We ran r²SCAN+rVV10 on rev-vdW-DF2 geometries on an ordered monolayer of the phosphonic acid C11H26NO3P (R-PO(OH)2 → RPO3H* + ½ H2, R = 11-aminoundecyl) on bare Cu(111) (4.55 molecules per nm², 1 per cell) (remark: not checked against measurements) and found that its reaction energy per molecule (from the uncoated surface and the gas, negative if favourable) is -2.56 eV and its work function of the uncoated surface is 4.94 eV.